Calculated properties

Compound; Symmetry; System; Theory; Remark; Result
gas-phase dissociative electron attachment e⁻ + 4-ClC6H4NH2 → C6H5ClN (SMILES [NH]c1ccc(Cl)cc1) + H⁻; -; parent molecule: 4-chloroaniline; PBE0-D3(BJ)//ωB97X-D3(BJ); not checked against measurements; minimum energy thermochemically required for the reaction at 0 K 3.17 eV
amorphous In-Zn oxide (In:Zn = 5:1); -; "In atom (with a share of the trapped electrons; neighbours O at 2.10, 2.19, 2.32, 2.34 and 2.47 Å; nearest metal In at 2.84 Å; 2.22 Å from the defect) at an O vacancy (charge 0; the missing O was bonded to 4 In; nearest metals In at 2.1 Å, In at 2.2 Å, In at 2.6 Å, In at 2.7 Å and Zn at 3.3 Å)"; HSE06 on r2SCAN geometries; "such values missed their lab check, which had only other elements; a learned potential made the glass; the structure isn't a minimum in HSE06"; "¹¹⁵In C_Q -270 MHz; EFG asymmetry parameter η 0.87"
the reaction RuCl2(CO)3* + AlH3* → RuCl(CO)3* + AlH3Cl* on Ru(0001); -; -; rev-vdW-DF2; this method puts whole depositions too far uphill; energy of reaction with all species adsorbed separately -1.21 eV
orthorhombic Si2 Ti1; Fddd; freestanding [100]-oriented nanowire, 0.58 nm in diameter,, bulk lattice parameters ordered a < b < c, periodic unit Ti3Si6 with 9 atoms; RPBE on rescaled r2SCAN geometries; "this method missed its lab check on elements' work functions; partly reconstructed from the ideal cut; counted from a Fermi level inside its gap"; work function Φ 3.88 eV
CH3C(CH3)NC(CH3)N(a) → CH3C(CH2)NC(CH3)N(a) + H(a) on NiAl(110)-Al/Ni; -; -; harmonic transition-state theory on RPBE//rev-vdW-DF2; -; "log₁₀ of the forward rate constant k_f (s⁻¹) at 200 °C 5.6; log₁₀ of the forward rate constant k_f (s⁻¹) at 300 °C 6.9; log₁₀ of the forward rate constant k_f (s⁻¹) at 400 °C 7.8; base-10 logarithm of the per-site reverse rate constant in s⁻¹ at 300 °C and unit coverages 5.3"
near-interfacial nitrogen vacancy in the Si2N2O/Si(001) system; -; 0.4 Å into the amorphous Si2N2O from interface 1, total charge +1, reaction: among the atoms of the N vacancy + H2, a step that breaks Si-Si and H-H and forms Si-H, Si-H and Si-H; HSE06 + transition-state theory with a kT/h prefactor; "one path at one site in one model; a more direct path may be much lower; the H2 is bound to the site; not checked against measurements"; "common logarithm of the zero-point-corrected back-reaction rate in s⁻¹ at 125 °C -9.7; common logarithm of the zero-point-corrected back-reaction rate in s⁻¹ at 400 °C -0.2"
gas-phase EI fragmentation TeF2 + e⁻ → [TeF]⁺ + F + 2e⁻; -; -; PBE0-D3(BJ)//ωB97X-D3(BJ); not checked against measurements; minimum energy thermochemically required for the reaction at 0 K 12.70 eV
amorphous In-Ga-Zn oxide (In:Ga:Zn = 4:1:1); -; O atom (bonded to 2 In, 1 Ga and 1 Zn at 2.05 to 2.17 Å), defect-free, quenched sample 1; DFT (r2SCAN); "such values missed their lab check; a learned potential made the glass"; "¹⁷O quadrupolar coupling constant C_Q -2.14 MHz; EFG asymmetry parameter η 0.68"
otherwise Cl-terminated Si(001)-(2×1); -; "reaction SiCl2(g) → SiCl2* (addition to dangling bonds; the Si atom bridges the two sites) at the two atoms of one dimer (bare Si and bare Si), 2.36 nm² surface cell"; r2SCAN+rVV10; "this method missed its lab check on barriers; a barrierless path may exist; a lower path may exist; the saddle may be that of another motion"; "activation barrier from the adsorbed state 0.18 eV; transition-state energy relative to the separated reactants -1.51 eV; reverse barrier height E_b,rev 1.12 eV"
Ge-I; -; complex formed by a tin substitutional and a vacancy, net magnetization 1 μB (q = -1), 0 μB (q = -2); hybrid DFT (HSE06); "it has rearranged away from the named sites; depends on the cell's size; such values missed their lab check"; "FWHM at 0 K of the luminescence from electron capture by a centre of charge -1 0.05 eV; emission FWHM at 0 K for hole capture in charge state -2 0.04 eV"
gaseous Ga(SMe)3; -; name: tris(methanethiolato)gallium; ωB97X-D3(BJ); -; "centre-to-ligand Ga–S distance 2.178 Å; ∠S–Ga–S 120 deg"
Si(110) with H termination away from the reaction site; -; "reaction SiH3* + H* → SiH2* + H2(g) (elimination from an adsorbed fragment; the group's H leaves with the other site's H) at two bonded surface atoms (Ge-SiH3 and Ge-H), 1.25 nm² surface cell"; HSE06-D3(BJ)//r2SCAN+rVV10; "not checked against measurements; the path's product lies well above the lowest"; "energy change of reaction, final state = separated products 2.06 eV; ΔE_rxn (adsorbed products, before desorption) 1.97 eV; product desorption energy 0.09 eV"
Lu-doped ZnO (P63mc, 6.25% of Zn sites substituted, 2.6×10²¹ cm⁻³); -; periodic charge-neutral doping, pristine r2SCAN lattice constants; DFT (r2SCAN); the same calculation in HSE06 missed its lab check; change in optical m* on switching on spin-orbit coupling for the pristine host in the rigid-band approximation (RBA) at the same n-type carrier density 0.0 %
interstitial H in amorphous Ga-Zn-O with an Ga/Zn atomic ratio of 1/1; -; q = -1, O–H configuration, O bonds to Zn/Ga/Zn of 1.96/2.11/2.27 Å, second-shortest H–O distance 2.05 Å; DFT (r2SCAN); "a learned potential made the glass; this method's wavenumbers just missed their lab check"; "O-H stretching vibration wavenumber without anharmonic correction 3588 cm-1; d_O-H 0.974 Å; Bader atomic charge of H 0.60 e"
amorphous SiO2 surface at a coverage of 4.1 OH per nm²; -; "C atom (in a molecule with no bond to the surface; bonded to 3 H and C; one of 2 alike) of intact adsorbed Hf(MeCp)2Me(OMe), adsorbate coverage of 0.69 per nm²"; PBEsol ΔSCF on r2SCAN+rVV10 geometries; "not checked against measurements; one small patch, and a learned potential made the glass; the surface is metastable, as it has a lower form"; core-level C 1s binding-energy shift (relative to C bonded to 3 H and C in gaseous Hf(MeCp)2Me(OMe)) -0.15 eV
OSG (SiCOH) with one methyl group per three Si atoms (modeled as Si30C10O55H30); -; reaction Si-CH3 + NH3 → Si-NH2 + CH4 of one molecule with one Si-CH3 bond, scission of one 1.83 Å bond chosen for its low-energy product, with 3 O and 1 C around the attacked silicon and 3 H and 1 Si around the leaving carbon, whose other bonds lie 109°, 112° and 113° from it; r2SCAN+rVV10; "this method missed its lab check on reaction energies; the glass is a bond-switching model"; reaction energy (relative to the gas-phase molecule and pristine glass, by-product in the gas phase, negative if exothermic) -0.86 eV